Computed values

Ca7ZnZr8(BO3)16 in R-3, (01-12) surface by r²SCAN → surface energy 0.78 J/m2
NaCdGeAs2 in P-1 by r²SCAN → formation energy -0.31 eV/atom